First-principles data

We ran GFN1-xTB (tight binding) on Ga4PAs3 (I-42m) and found that its atomic volume is 23.6 A^3/atom.